Calculations on ordered In0.375Ga0.375Al0.25As (#6) with DFT (PBEsol) yield an enthalpy of mixing ΔH_mix from the Pm end members Ga3AlAs4 and In3AlAs4 of 7.399 meV per atom.